Computed values

When the Sc-Cr-Pt-Ga compound ScCrPt4Ga2 (P4/mmm) is calculated with r²SCAN, the Ga 4s orbital occupancy per atom is 1.2, the mean energy of the filled gallium 4s states measured from the Fermi level is -7.64 eV, the Ga 4p orbital occupancy per atom is 2.4 and the mean energy of the filled gallium 4p states measured from the Fermi level is -4.39 eV.